Within r2SCAN50, BeHg3Te3S [Pm] (remark: doubtful: it includes the strain energy of another functional's geometry) is found to have a BeHg3Te4–BeHg3S4 mixing energy (Amm2 endmembers as reference) of 33.05 meV/atom.
BeHg3Te2S2 [Amm2] was studied in r2SCAN (remark: doubtful: the cell and its end members may not have kept one structure), where its BeHg3Te4–BeHg3S4 mixing energy (Amm2 endmembers as reference) equals 55.05 meV/atom.